When the niobium nitride NbN₂ (#164) is calculated with DFT-r2SCAN, the formation energy from the elements is -0.63 eV per atom.